DFT results

| crystal | space group | system | functional | remark | result |
|---|---|---|---|---|---|
| hexagonal BN | - | O_N-B_N pair, at the measured lattice, charge +1, atom: O with 3 B at 1.46 to 1.52 Å, part of the defect | DFT (r2SCAN) | - | O Bader charge q (ground state) -1.63 e |
| chlorinated α-Al₂O₃(0001), with 5.1 terminal Cl and 5.1 bridging OH per nm² | - | surface O atom (bonded to 3 Al, and to Si of the adsorbate; 2.6 Å below the adsorbate-free surface's top heavy atom) beside the adsorbed product of the step O-H* + SiH2(NEt2)2 → O-SiH2(NEt2)* + HNEt2, adsorbed at an areal density of 0.73/nm² | r2SCAN on r2SCAN+rVV10 geometries | the product may have lower forms | ground-state QTAIM charge of O -1.67 e; final-state Bader charge of O, including the core-hole charge -0.97 e |
| cubic O₃Y₂ | - | Oᵢ-Zr_Y pair, charge state -1, at the Y site coordinated by 6 O at 2.25–2.33 Å | DFT (r2SCAN) | - | net Bader charge of one oxygen atom located 1.0 Å from the centre of the defect -1.36 e; ⟨q_Bader⟩ over 3 O atoms at 2.1 Å from the defect centre -1.42 e; net Bader charge of one oxygen atom located 2.8 Å from the centre of the defect -1.45 e; ⟨q_Bader⟩ over 3 Y atoms at 2.8 Å from the defect centre 2.22 e; net Bader charge of one oxygen atom located 3.0 Å from the centre of the defect -1.45 e; net Bader charge of one oxygen atom located 3.3 Å from the centre of the defect -1.45 e |
| alpha-SnO | P4/nmm | Na on Sn's site next to interstitial H, charge 0, atom: O with 1 H at 0.99 Å, 2 Sn at 2.20 to 2.26 Å and 1 Na at 2.26 Å, 1.0 Å from the defect | DFT (r2SCAN) | - | O Bader charge q (ground state) -1.31 e; Δq_Bader(O) relative to the pristine bulk 0.01 e |
| Cu₂O | Pn3̄m | V_Cu-Na_Cu pair, in the q = -1 charge state | DFT (r2SCAN) | - | ⟨q_Bader⟩ over 2 O atoms at 2.2 Å from the defect centre -1.11 e; ⟨q_Bader⟩ over 2 O atoms at 2.3 Å from the defect centre -1.11 e; ⟨q_Bader⟩ over 4 Cu atoms at 2.8 Å from the defect centre 0.52 e; ⟨q_Bader⟩ over 4 Cu atoms at 3.3 Å from the defect centre 0.53 e; ⟨q_Bader⟩ over 4 Cu atoms at 3.9 Å from the defect centre 0.54 e |
| monoclinic O₂Zr | P2₁/c | Y_Zr-Ga_Zr pair, in the q = -2 charge state | DFT (r2SCAN) | - | net Bader charge of one oxygen atom located 4.0 Å from the centre of the defect -1.34 e; net Bader charge of one oxygen atom located 4.2 Å from the centre of the defect -1.38 e |
| Si(100)-(2×1):H,OH with one of each on every dimer and all OH along the same edge of the row | - | O atom (in a molecule with no bond to the surface; bonded to H and C; donating an H bond to O) of intact adsorbed EtCOOH, adsorbed at an areal density of 0.85/nm² | r2SCAN on r2SCAN+rVV10 geometries | the surface is metastable, as it has a lower form; at best metastable, as a reacted form is lower | ground-state QTAIM charge of O -1.24 e; final-state Bader charge of O, including the core-hole charge -0.73 e; increase in the adsorbate's Bader electron population with the core hole (an overestimate of the charge transfer) 0.12 |
| clean In₂O₃(111) (bixbyite, space group Ia-3) | - | surface O atom (bonded to 3 In, and to Zr of the adsorbate; 0.2 Å below the adsorbate-free surface's top heavy atom; one of 3 alike) beside reacted ZrCl4 (split into Cl3Zr (on In and O) and Cl (on In)), adsorbed at an areal density of 0.56/nm² | r2SCAN on r2SCAN+rVV10 geometries | other products may be lower | ground-state QTAIM charge of O -1.28 e; final-state Bader charge of O, including the core-hole charge -0.82 e; CLS_max − CLS_min for O 1s over like atoms (initial state) 0.19 eV |
| hydroxylated monoclinic HfO2(-111), with 2.3 terminal OH, 2.3 bridging OH and 2.3 H2O per nm² | - | surface O atom (bonded to 2 H and Hf; donating an H bond to O; 0.3 Å below the adsorbate-free surface's top heavy atom) beside reacted HBr (split into Br (on Hf) and H (on O)), coverage 0.76 per nm² | r2SCAN on r2SCAN+rVV10 geometries | other products may be lower | ground-state QTAIM charge of O -1.35 e; final-state Bader charge of O, including the core-hole charge -0.94 e |
| hydroxylated wurtzite ZnO(0001), with 5.6 bridging OH per nm² | - | surface O atom (bonded to Zn, and to Sn of the adsorbate; accepting an H bond from O; 0.5 Å above the adsorbate-free surface's top heavy atom) beside the adsorbed product of the step O-Sn(iPr)(NMe2)2* + H2O → O-Sn(iPr)(NMe2)(OH)* + HNMe2 (earlier: Sn(iPr)(NMe2)3 binds at O-H and loses NMe2 as HNMe2), coverage 0.92 per nm² | r2SCAN on r2SCAN+rVV10 geometries | the slab has an unscreened polarization field; the product may have lower forms | ground-state QTAIM charge of O -1.23 e; final-state Bader charge of O, including the core-hole charge -0.76 e |
| OH-terminated α-cristobalite SiO₂(101) bearing 4.9 single Si–OH groups per square nanometer | - | O atom (in C7H9MgO3; bonded to C and O; one of 2 alike) of the adsorbed product of the step O-Mg(EtCp)* + O3 → O-Mg(EtCpO3)* (earlier: Mg(EtCp)2 binds at O-H and loses EtCp as EtCpH), adsorbed at an areal density of 0.61/nm² | r2SCAN on r2SCAN+rVV10 geometries | the product may have lower forms; less sure, as electrons probably drifted into a level that the hole pulls down | final-state Bader charge of O, including the core-hole charge -0.31 e; increase in the adsorbate's Bader electron population with the core hole (an overestimate of the charge transfer) 0.07 |
| hexagonal La₂O₃ | - | Zr_La-N_O pair, defect charge -2, at the O position coordinated by 6 lanthanum atoms at 2.73 Å | DFT (r2SCAN) | - | ⟨q_Bader⟩ over 2 O atoms at 2.3 Å from the defect centre -1.38 e; ⟨q_Bader⟩ over 2 La atoms at 2.9 Å from the defect centre 1.95 e; ⟨q_Bader⟩ over 2 La atoms at 3.1 Å from the defect centre 2.07 e; ⟨q_Bader⟩ over 2 O atoms at 3.3 Å from the defect centre -1.40 e; average Bader charge of 2 O atoms 3.5 Å from the defect center (lower-valued of 2 types at that distance) -1.43 e; Bader charge on a single O atom at 3.5 Å from the defect centre, the higher of 2 distinct values there -1.37 e |
| Cu | Fm-3m | cleavage through a sheet of interstitial O in the (100) plane, 3.92 O per nm² or 1 per 4 primitive cells of the plane, neutral cell, cut between atomic planes 1.79 Å apart, with O on the relaxed surface after cleaving | DFT (r2SCAN) | - | q_Bader(O) -1.05 e; closest O-Cu contact 1.965 Å; O height above the topmost host atom 0.78 Å |
| HfO₄Zr | Pc | Si_Hf-Al_Hf pair, ferroelectric orthorhombic phase with alternating (001) planes of Hf and Zr, q = -1 | DFT (r2SCAN) | - | QTAIM charge on one O atom 2.8 Å away from the defect center (highest of the 3 different values there) -1.27 e; net Bader charge of one zirconium atom located 3.0 Å from the centre of the defect 2.66 e; net Bader charge of one oxygen atom located 3.2 Å from the centre of the defect -1.43 e; net Bader charge of one oxygen atom located 3.4 Å from the centre of the defect -1.40 e; net Bader charge of one oxygen atom located 3.5 Å from the centre of the defect -1.29 e; net Bader charge of one zirconium atom located 4.3 Å from the centre of the defect 2.66 e |
| buckled-dimer Si₀.₅Ge₀.₅(100)p(2×2) surface without adsorbates | - | O atom (bonded to O, and to Si of the surface) of intact adsorbed O3, adsorbed at an areal density of 0.82/nm² | r2SCAN on r2SCAN+rVV10 geometries | one random arrangement of the alloy; at best metastable, as a reacted form is lower; less sure, as electrons probably drifted into a level that the hole pulls down | final-state Bader charge of O, including the core-hole charge -0.56 e; increase in the adsorbate's Bader electron population with the core hole (an overestimate of the charge transfer) 0.48 |
| pristine GaAs (110) facet | - | O atom (bonded to H and C) of intact adsorbed hexafluoroacetylacetone (enol), adsorbed at an areal density of 0.74/nm² | r2SCAN on r2SCAN+rVV10 geometries | - | ground-state QTAIM charge of O -1.21 e; final-state Bader charge of O, including the core-hole charge -0.99 e; increase in the adsorbate's Bader electron population with the core hole (an overestimate of the charge transfer) 0.35 |
| α-quartz GeO₂ | P3₁21 | Hf_Ge-F_O pair, in the q = +1 charge state | DFT (r2SCAN) | - | net Bader charge of one oxygen atom located 3.8 Å from the centre of the defect -1.29 e; ⟨q_Bader⟩ over 2 O atoms at 4.1 Å from the defect centre -1.27 e; net Bader charge of one oxygen atom located 4.2 Å from the centre of the defect -1.26 e; net Bader charge of one oxygen atom located 4.3 Å from the centre of the defect -1.25 e; net Bader charge of one germanium atom located 4.5 Å from the centre of the defect 2.48 e; ⟨q_Bader⟩ over 2 Ge atoms at 4.8 Å from the defect centre 2.51 e |
| MgO | Fm3̄m | Ni_Mg center, in the q = +2 charge state | DFT (r2SCAN) | - | ⟨q_Bader⟩ over 6 O atoms at 1.9 Å from the defect centre -1.39 e; ⟨q_Bader⟩ over 9 Mg atoms at 3.0 Å from the defect centre 1.67 e; ⟨q_Bader⟩ over 2 Mg atoms at 4.3 Å from the defect centre 1.67 e |
| HfSiO4 | I41/amd | N on O's site next to Si on Hf's site, charge +3, atom: O with 1 N at 1.46 Å, 1 Si at 1.74 Å and 1 Hf at 2.28 Å, 1.5 Å from the defect | DFT (r2SCAN) | - | O Bader charge q (ground state) -1.03 e; Δq_Bader(O) relative to the pristine bulk 0.45 e |
| W(110)/m-HfO₂(010)/W(110) MIM stack | - | O atom (bonded to 4 Hf at 2.15 to 2.74 Å; 2.0 Å from the defect's centre; 3.9 Å into the monoclinic HfO2(010) from the electrode's outer plane) at an O vacancy (4.4 Å into the monoclinic HfO2(010) from the electrode's outer plane) in a stack | DFT (r2SCAN) | one small model of the interface; a lower structure may be missing | ground-state QTAIM charge of O -1.42 e; electron gain on the core-hole atom in bands within about 1 eV of the Fermi level 0.01 |
| pristine AlN (101̄0) facet | - | O atom (in C6O5W; bonded to C; 5.2 Å above the adsorbate-free surface's top heavy atom; one of 2 alike) of reacted W(CO)6 (split into C6O5W (on Al and N) and O (on Al)), adsorbed at an areal density of 1.08/nm² | r2SCAN on r2SCAN+rVV10 geometries | other products may be lower | ground-state QTAIM charge of O -1.14 e; final-state Bader charge of O, including the core-hole charge -0.68 e; increase in the adsorbate's Bader electron population with the core hole (an overestimate of the charge transfer) 0.29; CLS_max − CLS_min for O 1s over like atoms (initial state) 0.21 eV |
| pristine RuAl (110) facet | - | O atom (bonded to C; O-C 1.18 Å; one of 2 alike) of intact adsorbed dicobalt hexacarbonyl tert-butylacetylene, adsorbed at an areal density of 1.00/nm² | r2SCAN on r2SCAN+rVV10 geometries | partly dissociated, with a bond stretched by over 18%; at best metastable, as a reacted form is lower | ground-state QTAIM charge of O -1.17 e; final-state Bader charge of O, including the core-hole charge -0.76 e; increase in the adsorbate's Bader electron population with the core hole (an overestimate of the charge transfer) 0.93; CLS_max − CLS_min for O 1s over like atoms (initial state) 0.25 eV |
| β-Ga₂O₃ | C2/m | Oᵢ-Ti_Ga pair, q = +1, sites: Ga (6 O at 1.94–2.07 Å) and O (3 Ga at 1.84–1.94 Å) | DFT (r2SCAN) | - | net Bader charge of one oxygen atom located 1.0 Å from the centre of the defect -0.62 e; net Bader charge of one oxygen atom located 1.5 Å from the centre of the defect -0.74 e; q_Bader(O) for one atom 2.1 Å from the defect center (lower of 2 distinct values at this distance) -1.29 e; Bader charge on a single O atom at 2.1 Å from the defect centre, the higher of 2 distinct values there -1.23 e; net Bader charge of one oxygen atom located 2.5 Å from the centre of the defect -1.25 e; net Bader charge of one oxygen atom located 2.6 Å from the centre of the defect -1.30 e |
| orthorhombic Hf0.5Zr0.5O2 between W(001) electrodes | - | O atom (bonded to 2 Hf at 2.11 to 2.26 Å and 2 Zr at 2.20 to 2.32 Å; 2.7 Å from the defect's centre; 3.8 Å into the orthorhombic Hf0.5Zr0.5O2 from the electrode's outer plane that the polarization points towards) at an O vacancy (4.1 Å into the orthorhombic Hf0.5Zr0.5O2 from the electrode's outer plane that the polarization points towards) in a stack | DFT (r2SCAN) | one small model of the interface | ground-state QTAIM charge of O -1.43 e; electron gain on the core-hole atom in bands within about 1 eV of the Fermi level 0.00 |
| rhombohedral AlLaO₃ | - | Hᵢ-Ca_La pair, in the q = 0 charge state | DFT (r2SCAN) | - | q_Bader(O) for one atom 1.9 Å from the defect center (lower of 2 distinct values at this distance) -1.56 e; Bader charge on a single O atom at 1.9 Å from the defect centre, the higher of 2 distinct values there -1.50 e; net Bader charge of one oxygen atom located 2.3 Å from the centre of the defect -1.57 e; net Bader charge of one oxygen atom located 2.6 Å from the centre of the defect -1.56 e; net Bader charge of one aluminum atom located 2.7 Å from the centre of the defect 2.51 e; net Bader charge of one oxygen atom located 2.7 Å from the centre of the defect -1.56 e |
| bare zinc-blende ZnS(110) | - | O atom (bonded to H and C, and to Zn of the surface; donating an H bond to S) of intact adsorbed MeOH, adsorbed at an areal density of 0.82/nm² | r2SCAN on r2SCAN+rVV10 geometries | - | ground-state QTAIM charge of O -1.24 e; final-state Bader charge of O, including the core-hole charge -0.77 e; increase in the adsorbate's Bader electron population with the core hole (an overestimate of the charge transfer) 0.20 |
| MoSi2 | I4/mmm | cleavage through a sheet of interstitial O in the (001) plane, C11b structure, 2.44 O per nm² or 1 per 4 primitive cells of the plane, neutral cell, cut between atomic planes 1.33 Å apart, with Si outermost on both sides, with O on the relaxed surface after cleaving | DFT (r2SCAN) | - | q_Bader(O) -1.53 e; closest O-Si contact 1.75 Å; O height above the topmost host atom 1.10 Å |
| amorphous Ta₂O₅ layer between (001)-oriented TiN electrodes with an additional 5.2 oxygen atoms per square nanometre | - | added O atom (bonded to 2 Ti at 1.81 to 1.82 Å with an angle of 102°; 1.8 Å into the amorphous Ta2O5 from the electrode's outer plane) at interstitial O (1.8 Å into the amorphous Ta2O5 from the electrode's outer plane) in a stack | DFT (r2SCAN) | one small model of the interface; includes a wider rearrangement of the stack; atoms move off their sites | ground-state QTAIM charge of O -1.04 e; electron gain on the core-hole atom in bands within about 1 eV of the Fermi level 0.01 |
| clean CoSi₂(111) with the surface stacking sequence Si/Co/Si | - | O atom (in Cl2OW; bonded to W, and to Si and Co of the surface) of reacted WOCl4 (split into Cl2OW (on Co and Si), Cl (on Si) and Cl (on Co and Si)), adsorbed at an areal density of 0.91/nm² | r2SCAN on r2SCAN+rVV10 geometries | other products may be lower | ground-state QTAIM charge of O -1.35 e; final-state Bader charge of O, including the core-hole charge -0.87 e; increase in the adsorbate's Bader electron population with the core hole (an overestimate of the charge transfer) 0.72 |
| Ge(100)-(2×1), with one OH and one H on each dimer, and every OH on the same side of the row | - | O atom (in HO4Ru; bonded to Ru, and to 2 Ge of the surface) of reacted RuO4 (turned into HO4Ru (with H from the slab, on Ge)), coverage 0.78 per nm² | r2SCAN on r2SCAN+rVV10 geometries | other products may be lower | ground-state QTAIM charge of O -1.21 e; final-state Bader charge of O, including the core-hole charge -0.78 e; increase in the adsorbate's Bader electron population with the core hole (an overestimate of the charge transfer) 0.40 |
| amorphous Ta2O5 with 4.7 OH per nm² | - | surface O atom (bonded to 2 Ta, and to Ti of the adsorbate; 1.8 Å below the adsorbate-free surface's top heavy atom) beside the adsorbed product of the step O-Ti(OiPr)3* + H2O → O-Ti(OH)(OiPr)2* + iPrOH (earlier: Ti(OiPr)4 binds at O-H and loses OiPr as iPrOH), coverage 0.79 per nm² | r2SCAN on r2SCAN+rVV10 geometries | one small patch, and a learned potential made the glass; the surface is metastable, as it has a lower form; the product may have lower forms | ground-state QTAIM charge of O -1.24 e; final-state Bader charge of O, including the core-hole charge -0.77 e |
| 4H-CSi | - | Oᵢ-Sc_Si pair, 4H polytype, charge -1, on the Si site with 4 C at 1.88 to 1.89 Å and the C site with 4 Si at 1.89 Å, atom: O with 1 C at 1.41 Å, 1 Si at 1.61 Å and 1 Sc at 2.00 Å, part of the defect | DFT (r2SCAN) | - | O Bader charge q (ground state) -1.43 e |